{"formula": "LiBiO2", "sg": "P4mm", "xc": "HSE06@PBE", "remark": "doubtful: the step to a band edge, which was taken from another method's bands, may not hold here", "calculated band gap [eV]": 2.00}
{"formula": "Ru3Ni3P4", "sg": "Pmm2", "case": "+0.8% uniaxial strain along [001]", "xc": "PBE", "volume [Å³ per atom]": 13.1}